r2SCAN gives tetragonal BaY2Mg3 (P4/mmm, tetragonal) an average Bader volume of Ba of 34.6 Å3, an average Bader volume of Y of 25.0 Å3 and an average Bader volume of Mg of 35.1 Å3. r2SCAN predicts that the 99Ru Mössbauer spectrum of hexagonal ZrRuGa (P-62m, hexagonal) has a δIS (Ru, rel. to Ru metal) of -0.29 mm/s, a ruthenium nuclear quadrupole coupling e²Qq of 0.62 mm/s, a Ru-site Vzz of 8.05 ×10²¹ V/m² and a quadrupole asymmetry parameter for ruthenium of 0.00. r2SCAN predicts that orthorhombic V2Ru5As (Pbam, orthorhombic) has a per-atom electron population of the occupied V(3d) states of 3.7, a vanadium 3d band centre (filled states only, Fermi level at zero) of -2.62 eV, a per-atom electron population of the occupied Ru(4d) states of 7.3, a ruthenium 4d band centre (filled states only, Fermi level at zero) of -3.03 eV, a per-atom electron population of the occupied As(4s) states of 1.5 and an arsenic 4s band centre (filled states only, Fermi level at zero) of -12.98 eV. r2SCAN predicts that trigonal Sc2MgPd3 (P-3m1, trigonal) has a mean imaginary dielectric constant ε₂ due to interband transitions at wavelengths of 800 to 2500 nm of 21.